## gas-phase reaction LaCp2F → LaCp2 + F
PBE0-D3(BJ) results
remark: not checked against measurements
BDE_298: 632.7 kJ mol⁻¹
entropy change of the reaction at 298 K and 1 bar: 102 J/(mol K)

## gas-phase reaction BMe3(thf) → BMe3 + THF, thf: tetrahydrofuran
r2SCAN-D4//PBE0-D3(BJ) results
remark: this method missed its lab check
BDE_298: 28.9 kJ mol⁻¹

## gas-phase reaction MoF5(OMe) → MoF5 + OMe
ωB97M(2)//PBE0-D3(BJ) results
remark: not checked against measurements
BDE_298: 272.6 kJ mol⁻¹

## gas-phase reaction SeMe(NMe2) → SeMe + NMe2
PBE0-D3(BJ) results
remark: not checked against measurements
BDE_298: 192.8 kJ mol⁻¹
entropy change of the reaction at 298 K and 1 bar: 177 J/(mol K)